First-principles data

compound  system  theory  remark  result
reaction Ru(EtCp)(dmpd)* + H* → Ru(EtCp)* + Hdmpd* on Ru(0001) precovered with 5.0 H per nm²  1.59 nm² cell, Hdmpd: 2,4-dimethyl-1,3-pentadiene, dmpd: 2,4-dimethylpentadienyl  harmonic transition-state theory on rev-vdW-DF2  this method missed its lab check on clean surfaces' barriers; the barrier may be too high, as the path starts above the reactants' lowest state; the search may have missed a lower arrangement of the layer; the barrier may be too low, as DFT didn't follow the whole path; DFT didn't follow the whole path; may be too fast, as any rise to the separated fragments isn't counted  log10 of the forward rate constant in s⁻¹ (200 °C, per site at unit coverages) 0.1; log10 of the forward rate constant in s⁻¹ (300 °C, per site at unit coverages) 2.4; log10 of the forward rate constant in s⁻¹ (400 °C, per site at unit coverages) 4.0
CH3CH2C* → CH3CHC* + H* on the Al-terminated Al3Ta(110) surface  -  harmonic transition-state theory on RPBE//rev-vdW-DF2  -  log10 of the forward rate constant in s⁻¹ (200 °C) -0.1; log10 of the forward rate constant in s⁻¹ (300 °C) 2.1; log10 of the forward rate constant in s⁻¹ (400 °C) 3.7; log10 of the backward rate constant in s⁻¹ (300 °C, per site at unit coverages) 5.2